Computed values

hexagonal AlSrSi in P-6m2, #187 / r2SCAN+rVV10 / bulk modulus: 57 GPa